formula; space group; theory; E_form [eV atom⁻¹]
Zn2Ca2S3O; Pmm2; WC; -1.51
Ca2AlGa7; C222; DFT (PBEsol); -0.38